compound  space group  functional  remark  energy relative to the CsCl-type phase [meV per atom]
MnCo  P4/mmm  rSCAN  not the ground state; doubtful: it includes the strain energy of another functional's geometry  467.3